DFT results

ZnY2GeN4 (I-42m, No. 121) by DFT (PBEsol) => elastic modulus C33 155.3 GPa, elastic modulus C44 25.09 GPa, Voigt-Reuss-Hill Poisson ratio ν_VRH 0.394, v_L (polycrystal) 5.583 km s⁻¹, polycrystalline transverse sound velocity 2.332 km s⁻¹, Debye temperature from elastic constants 321.9 K
Ta2W2Cu (I4/mmm, No. 139) by DFT (r2SCAN) => elastic modulus C33 297.0 GPa, elastic modulus C44 93.70 GPa, Voigt-Reuss-Hill Poisson ratio ν_VRH 0.348, v_L (polycrystal) 4.590 km s⁻¹, polycrystalline transverse sound velocity 2.214 km s⁻¹, Debye temperature from elastic constants 294.4 K
TiMoInC (P63mc, No. 186) by DFT (PBEsol) => elastic modulus C33 288.2 GPa, elastic modulus C44 108.9 GPa, Voigt-Reuss-Hill Poisson ratio ν_VRH 0.234, v_L (polycrystal) 6.302 km s⁻¹, polycrystalline transverse sound velocity 3.715 km s⁻¹, Debye temperature from elastic constants 504.6 K
SrIn2CdCl6 (R3) by DFT (PBEsol) => elastic modulus C33 20.95 GPa, elastic modulus C44 8.52 GPa, Voigt-Reuss-Hill Poisson ratio ν_VRH 0.383, v_L (polycrystal) 2.962 km s⁻¹, polycrystalline transverse sound velocity 1.290 km s⁻¹, Debye temperature from elastic constants 140.1 K
Nb2V2C3N (R-3m, No. 166) by DFT (PBEsol) => elastic modulus C33 541.5 GPa, elastic modulus C44 209.3 GPa, Voigt-Reuss-Hill Poisson ratio ν_VRH 0.246, v_L (polycrystal) 8.972 km s⁻¹, polycrystalline transverse sound velocity 5.204 km s⁻¹, Debye temperature from elastic constants 803.6 K
V2MoSi2 (P4/mbm, No. 127) by hybrid DFT (HSE06) => elastic modulus C33 336.0 GPa, elastic modulus C44 144.7 GPa, Voigt-Reuss-Hill Poisson ratio ν_VRH 0.247, v_L (polycrystal) 7.987 km s⁻¹, polycrystalline transverse sound velocity 4.631 km s⁻¹, Debye temperature from elastic constants 647.4 K
Y2CN2O2 (P63/mmc, No. 194) by DFT (r2SCAN) => elastic modulus C33 249.7 GPa, elastic modulus C44 8.18 GPa, Voigt-Reuss-Hill Poisson ratio ν_VRH 0.402
Ta4Sb2AsP (P-3m1, No. 164) by DFT (PBEsol) => elastic modulus C33 189.7 GPa, elastic modulus C44 117.3 GPa, Voigt-Reuss-Hill Poisson ratio ν_VRH 0.374
FeSn4 (P4/mcc, No. 124) by DFT (PBEsol) => elastic modulus C33 113.8 GPa, elastic modulus C44 33.62 GPa, Voigt-Reuss-Hill Poisson ratio ν_VRH 0.302, v_L (polycrystal) 3.694 km s⁻¹, polycrystalline transverse sound velocity 1.966 km s⁻¹, Debye temperature from elastic constants 233.5 K
Cu2AlInO4 (R-3m) by DFT (PBEsol) => elastic modulus C33 451.1 GPa, elastic modulus C44 25.64 GPa, Voigt-Reuss-Hill Poisson ratio ν_VRH 0.354, v_L (polycrystal) 6.073 km s⁻¹, polycrystalline transverse sound velocity 2.887 km s⁻¹, Debye temperature from elastic constants 425.5 K
V3Pt5 (P4/mmm, No. 123) by DFT (PBEsol) => elastic modulus C33 422.7 GPa, elastic modulus C44 130.1 GPa, Voigt-Reuss-Hill Poisson ratio ν_VRH 0.294, v_L (polycrystal) 5.134 km s⁻¹, polycrystalline transverse sound velocity 2.772 km s⁻¹, Debye temperature from elastic constants 381.5 K
NbPtSSe3 (P3m1, No. 156) by rVV10 => elastic modulus C33 40.05 GPa, elastic modulus C44 14.37 GPa, Voigt-Reuss-Hill Poisson ratio ν_VRH 0.268
Pd6AuPt (P4/mmm, No. 123) by DFT (PBEsol) => elastic modulus C33 254.1 GPa, elastic modulus C44 81.84 GPa, Voigt-Reuss-Hill Poisson ratio ν_VRH 0.378, v_L (polycrystal) 4.458 km s⁻¹, polycrystalline transverse sound velocity 1.971 km s⁻¹, Debye temperature from elastic constants 269.4 K
La4In3 (R-3, No. 148) by DFT (r2SCAN) => elastic modulus C33 77.56 GPa, elastic modulus C44 14.94 GPa, Voigt-Reuss-Hill Poisson ratio ν_VRH 0.318, v_L (polycrystal) 3.168 km s⁻¹, polycrystalline transverse sound velocity 1.638 km s⁻¹, Debye temperature from elastic constants 173.0 K
RbCaSbCl6 (P312) by hybrid DFT (HSE06) => elastic modulus C33 11.34 GPa, elastic modulus C44 5.59 GPa, Voigt-Reuss-Hill Poisson ratio ν_VRH 0.327, v_L (polycrystal) 2.815 km s⁻¹, polycrystalline transverse sound velocity 1.427 km s⁻¹, Debye temperature from elastic constants 146.0 K
ScTiPbN (P-3m1, No. 164) by hybrid DFT (HSE06) => elastic modulus C33 236.6 GPa, elastic modulus C44 64.86 GPa, Voigt-Reuss-Hill Poisson ratio ν_VRH 0.238, v_L (polycrystal) 5.332 km s⁻¹, polycrystalline transverse sound velocity 3.128 km s⁻¹, Debye temperature from elastic constants 408.6 K
ScAgTe2 (P3m1, No. 156) by DFT (r2SCAN) => elastic modulus C33 80.70 GPa, elastic modulus C44 10.62 GPa, Voigt-Reuss-Hill Poisson ratio ν_VRH 0.365, v_L (polycrystal) 3.498 km s⁻¹, polycrystalline transverse sound velocity 1.612 km s⁻¹, Debye temperature from elastic constants 175.5 K
Ba4Mg3Al (P4/mmm, No. 123) by DFT (PBEsol) => elastic modulus C33 27.11 GPa, elastic modulus C44 21.28 GPa, Voigt-Reuss-Hill Poisson ratio ν_VRH 0.237, v_L (polycrystal) 3.199 km s⁻¹, polycrystalline transverse sound velocity 1.879 km s⁻¹, Debye temperature from elastic constants 185.3 K
Mo6InSi (P4/mmm) by DFT (PBEsol) => elastic modulus C33 295.0 GPa, elastic modulus C44 112.4 GPa, Voigt-Reuss-Hill Poisson ratio ν_VRH 0.382, v_L (polycrystal) 5.711 km s⁻¹, polycrystalline transverse sound velocity 2.495 km s⁻¹, Debye temperature from elastic constants 337.3 K
BaIrRhP2 (I-4m2) by DFT (r2SCAN) => elastic modulus C33 129.7 GPa, elastic modulus C44 34.13 GPa, Voigt-Reuss-Hill Poisson ratio ν_VRH 0.275, v_L (polycrystal) 4.633 km s⁻¹, polycrystalline transverse sound velocity 2.580 km s⁻¹, Debye temperature from elastic constants 315.6 K
Rh3Zn2In (P4/mmm, No. 123) by DFT (r2SCAN) => elastic modulus C33 273.0 GPa, elastic modulus C44 103.0 GPa, Voigt-Reuss-Hill Poisson ratio ν_VRH 0.306, v_L (polycrystal) 5.272 km s⁻¹, polycrystalline transverse sound velocity 2.788 km s⁻¹, Debye temperature from elastic constants 381.9 K
TaCoGe2 (P4/nmm, No. 129), on the lattice of HfCoGe2 by DFT (PBEsol) => elastic modulus C33 211.2 GPa, elastic modulus C44 94.62 GPa, Voigt-Reuss-Hill Poisson ratio ν_VRH 0.246, v_L (polycrystal) 4.819 km s⁻¹, polycrystalline transverse sound velocity 2.798 km s⁻¹, Debye temperature from elastic constants 372.2 K
RbAgSiCl6 (P312, No. 149) by DFT (PBEsol) => elastic modulus C33 16.22 GPa, elastic modulus C44 6.58 GPa
Cu3S2Se (R3m, No. 160) by DFT (r2SCAN) => elastic modulus C33 145.0 GPa, elastic modulus C44 17.21 GPa, Voigt-Reuss-Hill Poisson ratio ν_VRH 0.406, v_L (polycrystal) 4.624 km s⁻¹, polycrystalline transverse sound velocity 1.844 km s⁻¹, Debye temperature from elastic constants 236.6 K